Computed values

compound & space group & case & method & remark & ΔE$_{f}$ [eV] \\
\hline
Sn$_{3}$Ag$_{4}$Se$_{8}$ & No. 166 & $\mathrm{V_{Se}}$[0] center (4-fold site), 30-atom cell, from the pure elements & rev-vdW-DF2 & doubtful: it includes the strain energy of another functional's geometry & 1.90 \\
ZrHf$_{5}$C$_{3}$N$_{3}$ & No. 156 & $\mathrm{V_{N}}$[0] center (site 1 of 3), 36-atom cell, from the pure elements & PET-OMat-S (machine-learned potential) & - & 3.24 \\
Ga$_{6}$In$_{2}$AsSb$_{7}$ & No. 8 & $\mathrm{V_{Ga}}$[0] center (site 5 of 6), 48-atom cell, from the pure elements & HSE06 & doubtful: it includes the strain energy of another functional's geometry & 3.21 \\
K2CuP & Cmcm & neutral P-on-Cu antisite, 32-atom cell, from the pure elements & SevenNet-0+D3(BJ) (machine-learned potential) & - & 0.17 \\
Ni$_{3}$PtCo$_{2}$ & No. 38 & $\mathrm{V_{Ni}}$[0] center (next to 4 Co, 6 Ni and 2 Pt), 36-atom cell, from the pure elements & r2SCAN & - & 1.25 \\
Zn$_{5}$S$_{2}$SeTe$_{2}$ & No. 8 & $\mathrm{Se_{i}}$[0] center, 30-atom cell, from the pure elements & r2SCAN & - & 2.04 \\
AlCuTi$_{4}$ & No. 123 & $\mathrm{V_{Ti}}$[0] center (next to 4 Al and 8 Ti), 24-atom cell, from the pure elements & r2SCAN & - & 2.39 \\
Ga5AlP5Sb & Pmm2 & neutral Ga vacancy (site 2 of 5), 24-atom cell, from the pure elements & AM05 & doubtful: it includes the strain energy of another functional's geometry & 4.18 \\
Ga$_{7}$P$_{4}$As$_{3}$ & No. 8 & $\mathrm{As_{Ga}}$[0] center (site 7 of 7), 42-atom cell, from the pure elements & MACE-MPA-0+D3(BJ) (machine-learned potential) & - & 1.70 \\
ZrSn3S7Se & Pm & neutral S vacancy (site 3 of 7), 36-atom cell, from the pure elements & LDA & doubtful: it includes the strain energy of another functional's geometry & 1.50 \\
In4NPAs2 & Pmm2 & neutral P-on-In antisite (next to 2 N), 32-atom cell, from the pure elements & MS-PBEl & doubtful: it includes the strain energy of another functional's geometry & 1.04 \\
AgTi$_{2}$ZrN & No. 123 & $\mathrm{Ti_{Ag}}$[0] center, 30-atom cell, from the pure elements & PET-MAD-S 1.6 (machine-learned potential) & - & -0.54 \\
SnCuAu$_{4}$Mg$_{2}$ & No. 166 & $\mathrm{Mg_{Sn}}$[0] center, 32-atom cell, from the pure elements & PBEsol & - & -0.93 \\
Nb$_{3}$TaHf$_{3}$C$_{7}$ & No. 8 & $\mathrm{V_{C}}$[0] center (site 7 of 7), 42-atom cell, from the pure elements & PBEsol & - & -0.07 \\
Zn$_{2}$Ir$_{2}$B & No. 127 & $\mathrm{V_{Zn}}$[0] center, 40-atom cell, from the pure elements & PET-OMat-S (machine-learned potential) & - & 0.96 \\
K$_{2}$B$_{2}$Se$_{7}$ & No. 2 & $\mathrm{Se_{i}}$[0] center, 44-atom cell, from the pure elements & HSE06 & doubtful: it includes the strain energy of another functional's geometry & 1.15 \\
La4AsTe3 & R-3m & neutral Te vacancy (site 1 of 2), 32-atom cell, from the pure elements & HSE06 & doubtful: it includes the strain energy of another functional's geometry & 4.23 \\
Zn4HfSnO8 & P2/m & neutral O interstitial, 28-atom cell, from the pure elements & r2SCAN & - & 1.37 \\
TiRu3Al2 & P4/mmm & neutral Al-on-Ru antisite (next to 8 Al), 24-atom cell, from the pure elements & AM05 & doubtful: it includes the strain energy of another functional's geometry & 0.04 \\
Ag12InAl3 & P4/mmm & neutral Ag vacancy (site 2 of 5), 32-atom cell, from the pure elements & r2SCAN & - & 0.85 \\
Ca$_{3}$Sr$_{3}$As$_{4}$P$_{2}$ & No. 189 & $\mathrm{P_{As}}$[0] center, 36-atom cell, from the pure elements & HSE06 & - & 0.08 \\
Ge$_{5}$Si$_{4}$C & No. 44 & $\mathrm{V_{Si}}$[0] center (site 2 of 4), 50-atom cell, from the pure elements & PBEsol & - & 2.20 \\
Cu$_{2}$ScLuO$_{2}$Se$_{2}$ & No. 99 & $\mathrm{V_{Lu}}$[0] center, 32-atom cell, from the pure elements & PBEsol & doubtful & 6.92 \\
AlCuAg$_{2}$ & No. 10 & $\mathrm{C_{i}}$[0] center, 32-atom cell, from the pure elements & r2SCAN+SOC & doubtful: it includes the strain energy of another functional's geometry & 2.37 \\